Calculated properties

Formula, Case, Theory, Remark, Result
M-phase (P21/c) ZrO2 (100) film with 6 layers of metal ions and vacuum on both sides, 2 O_ads (peroxide)/28 Å² on each face, LDA on r2SCAN+rVV10 geometries, not checked against measurements, "surface energy (mean of both faces, relative to the crystal and free O2 at 0 K) 1.71 J m-2; total energy referenced to the bulk monoclinic (P21/c) crystal and isolated O2 molecules at T = 0 K 492.2 meV per cation; adsorption energy per O atom as peroxide, relative to the bare film and O2 (negative if favorable) -0.094 eV; absolute vacuum-level difference between the two surfaces 0.00 eV"
M-phase (P21/c) Hf0.5Zr0.5O2 (010) film with 6 layers of metal ions and vacuum on both sides, "Hf and Zr planes interleaved one by one, -3% applied biaxial strain, both faces bare", PBEsol on r2SCAN+rVV10 geometries, not checked against measurements, "surface energy (mean of both faces, relative to the equally strained crystal) 1.40 J m-2; formation energy from unstrained monoclinic (P21/c) bulk 412.4 meV per cation; bulk energy change from the unstrained monoclinic (P21/c) phase to the parent crystal at the slab's strain 48.6 meV per cation; absolute vacuum-level difference between the two surfaces 0.04 eV"
"substrate-free HfO2 film with a thickness of 6 cation layers, cut parallel to the (100) plane of the polar Pca21 crystal", "polar axis: c, adsorbed HCl: 1 per face, cell area: 25 Å²", r2SCAN on r2SCAN+rVV10 geometries, not checked against measurements, "surface energy (mean of both faces, relative to the crystal and free HCl at 0 K) 0.73 J m-2; total energy referenced to the bulk monoclinic (P21/c) crystal and isolated HCl molecules at T = 0 K 254.0 meV per cation; total energy of the corresponding bulk phase relative to the bulk m-phase (P21/c) 61.7 meV per cation; energy of adsorption on the initially bare film, per HCl (negative when energetically favoured) -1.529 eV"